Calculated properties

roquesite (CuInS₂) ((001)-plane biaxial strain: -1.5%) was studied in r2SCAN meta-GGA, where its out-of-plane strain normal to (001) equals 1.962 %.
K₂ZrBr₅I (space group I4mm, No. 107) was studied in DD-RSH-CAM, where its computed band-gap energy equals 4.99 eV.
Zr₂PdSi₂ (space group Immm, No. 71) was studied in AM05, where its volume per atom equals 16.6 Å³ per atom.
Within SG4, La₃Bi₂Te (space group Immm, No. 71) is found to have a computed band-gap energy of 0.00 eV.
B₄PAsSb₂ (space group Pmm2, No. 25) (under 2 GPa) was studied in DFT (PBEsol), where its volume per atom equals 14.8 Å³ per atom.
Sr₃Ti₂ZrO₉ (space group P3̄m1, No. 164) ((0001)-plane biaxial strain: -1.2%) was studied in r2SCAN meta-GGA, where its lowest zone-center optical phonon frequency (negative if imaginary) equals 32.97 cm^-1, its average ε_∞ equals 5.046, its zero-frequency electronic refractive index (directional average) equals 2.246 and its birefringence (n_e − n_o) equals 0.014.
BaSiP₂O₈ (space group C2/m, No. 12) (under 6 GPa) was studied in evGW@r²SCAN, where its computed band-gap energy equals 9.08 eV.
Within DFT (PBEsol), TaPdZn₂ (space group P4/mmm, No. 123) is found to have a (ρλ)_avg over directions of 11.62 10⁻¹⁶ Ω m², a basal-plane resistivity scaling figure of merit (ρ_0λ) of 11.09 10⁻¹⁶ Ω m², a ρλ figure of merit for c-axis transport of 12.86 10⁻¹⁶ Ω m², an isotropic Poisson ratio (VRH) of 0.359, a longitudinal acoustic velocity (polycrystalline average) of 4.483 km/s and an isotropic aggregate V_S of 2.103 km/s.
Cs3Au2I (space group Immm) (-2% uniaxial strain along [001]) was studied in r²SCAN+SOC, where its strain energy per atom equals 0.457 meV atom⁻¹ and its longitudinal stress in uniaxial tension (+) or compression (−) equals -0.140 GPa.
Within GFN1-xTB (tight binding), GaAl₂As₃ (space group P3m1, No. 156) (ε_biax = +2.4% in the (112̄0) plane, all other strains zero) is found to have a strain energy per atom of 11.14 meV atom⁻¹ and an average in-plane stress (tensile positive) of 3.087 GPa.
Ce₂NBi (space group P4/nmm, No. 129) was studied in MACE-MPA-0 (machine-learned potential), where its formation energy per atom equals -1.17 eV/atom.
Within PET-MAD-S 1.6 (machine-learned potential), Ru₃LiSi₂ (space group P4/mmm, No. 123) (remark: without LO-TO splitting) is found to have a highest optical phonon frequency at Γ of 477 cm^-1.
Within DFT (PBEsol), BaSrO₄ (space group Cmmm, No. 65) is found to have a volume per atom of 14.9 Å³ per atom.
Measurements on ZrAl2 (P63/mmc) find a band gap of 0 eV (a metal, no gap). C14 ZrAl2 (space group P63/mmc) was studied in HSEsol+SOC, where its computed band-gap energy equals 0.00 eV.
Within HSE06 hybrid DFT, Li₂Ga₂SeSTe₂ (space group P1, No. 1) is found to have a formation energy per atom of -0.91 eV/atom.
Within optB88-vdW, MgCdZn2Te4 (space group R3m) (remark: doubtful: it includes the strain energy of another functional's geometry) is found to have a formation energy per atom of -0.54 eV/atom.